DFT results

1. wolframite-type NbO4Sc: r2SCAN shortest distance from Nb to another atom 1.882 Å
2. monoclinic NbO4Y [P2/c]: r2SCAN shortest distance from Nb to another atom 1.858 Å